Formula, Space group, System, Theory, Remark, Calculated energy band gap [eV]
Na2 O4 Rb1 Sb1, "I-42m, no. 121", "(100) surface plane, 14.9 Å thin film", HSE12s, -, 4.40
Fe2 Ge1 Mn1 N1, "I4/mcm, no. 140", "(100) surface plane, 5.1 Å thin film", vdW-DF2, not the ground state, 0.00
MgSc3Ni2 intermetallic, "P4/mmm, no. 123", "(110) surface plane, 4.4 Å thin film", hybrid DFT (HSE06), -, 0.00
MgMnTe2 (magnesium manganese telluride), "P-4m2, no. 115", -, evGW0@r²SCAN, not the ground state, 2.94
Cd1 K1 Na1 S4 Sn1, "C2, no. 5", -, hybrid DFT (HSE06), -, 3.05
GdPdSb, -, "(10-10) film, about 8 Å thick, with Pt for the outermost Pd", hybrid DFT (HSE06), -, 0.00
BaMg2P2O8, P-3, "(10-11) surface, 8.0 Å film", DFT-PBEsol, -, 4.34
Po3 Ra2 Sr1, "P-3m1, no. 164", -, TM, -, 1.50
Ag3Au5Sn intermetallic, "Imm2, no. 44", -, hybrid DFT (HSE06), -, 0.00
Co4AgSe8 (cobalt silver selenide), "F-43m, no. 216", -, HSE12, -, 0.00
BaScSi (barium scandium silicide), "P4/nmm, no. 129", "(100) surface plane, 11.9 Å thin film", MGGAC, -, 0.00
NaLiZnTe2 (sodium lithium zinc telluride), "P3m1, no. 156", "(11-20) surface plane, 6.6 Å thin film", DFT-PBEsol, -, 1.91
Ca1 Cl1 N1 Sr1, "R3m, no. 160", "(11-20) surface plane, 7.5 Å thin film", HISS, -, 1.96
Cd1 Mg1 Se1 Te1, "R3m, no. 160", "(11-20) surface plane, 11.0 Å thin film", hybrid DFT (HSE06), -, 2.51
MgIr2Zn6 intermetallic, "R-3m, no. 166", "(11-20) surface plane, 14.6 Å thin film", HSE12s, -, 0.00
IrRh2 intermetallic, -, "(001)-oriented slab, about 11 Å thick, with nickel in place of the outermost iridium", DFT (LDA), -, 0.00